First-principles data

## single gold adatom on suspended monolayer PtS2 (1T polytype) without defects
r2SCAN+rVV10 results
remark: not checked against measurements
permeation barrier across the sheet, referenced to the landing site: 2.56 eV

## single Sr atom on freestanding 1H-phase MoS2 monolayer with two S vacancies on opposite faces at nearest sites
r2SCAN+rVV10 results
remark: not checked against measurements
permeation barrier across the sheet, referenced to the landing site: 6.99 eV

## single Re atom on freestanding pristine hexagonal bilayer SiO2
rev-vdW-DF2 on r2SCAN+rVV10 geometries results
remark: not checked against measurements
permeation barrier across the sheet, referenced to the landing site: 1.46 eV

## one W atom on free-standing monolayer 1H-WS2 with two S vacancies, one in each face and as close as they can be
RPBE on r2SCAN+rVV10 geometries results
remark: not checked against measurements
permeation barrier across the sheet, referenced to the landing site: 3.44 eV